First-principles data

r2SCAN predicts that the Al-for-Si substitution in the near-interface region of SiO2 on polar-oriented 4H-SiC (d = 0.6 Å into 4H-SiC, interface 1: SiO2/Si-face 4H-SiC(0001)) (remark: one site in one model; shallow levels aren't counted) has a stable charge state at the VBM of 4H-SiC of 0.00 e and a lowest-formation-energy charge state at the 4H-SiC conduction band minimum of -1 e.